DFT results

| Compound | Symmetry | Method | InGa$_{3}$PAs$_{3}$–InGa$_{3}$PSb$_{3}$ mixing energy (Pmm2 endmembers as reference) [meV atom⁻¹] |
|---|---|---|---|
| InGa$_{3}$PSbAs$_{2}$ | Pmm2, No. 25 | DFT-LDA | 2.593 |